We ran r2SCAN on In₂TiSe₅ (space group #12) and found that its density ρ is 5.34 g cm⁻³, its energy relative to the most stable decomposition products is 76 meV per atom and its E_coh is 3.61 eV/atom.
We ran r2SCAN on YSc₂Rh₄Al (space group #123) and found that its density ρ is 7.78 g cm⁻³, its energy relative to the most stable decomposition products is 76 meV per atom, its E_coh is 5.68 eV/atom and its electronic DOS g(E_F) is 0.30 per eV per atom.
When Be₄PoTe₃ (space group #215) is calculated with r2SCAN+rVV10, the density ρ is 5.64 g cm⁻³, the energy relative to the most stable decomposition products is 3 meV per atom and the E_coh is 3.55 eV/atom.
When YZr₅N₄ (space group #12) is calculated with r2SCAN, the density ρ is 6.59 g cm⁻³, the energy relative to the most stable decomposition products is 76 meV per atom, the E_coh is 6.71 eV/atom and the electronic DOS g(E_F) is 0.37 per eV per atom.